First-principles data

vdW-DF2 predicts that Ba2MnTeO6 (Fm-3m, cubic) (remark: not the ground state) has a formation enthalpy of -2.3 eV per atom.